Computed values

| compound | symmetry | method | energy separation ΔE to the next valence band [eV] |
|---|---|---|---|
| Na2AcScTe4 | P2/m | r2SCAN+rVV10 | 0.00 |